Simulation summary

We ran r2SCAN+rVV10 on orthorhombic CrP$_2$N$_5$ (#55) and found that its net magnetic moment is 0.12 μB/atom.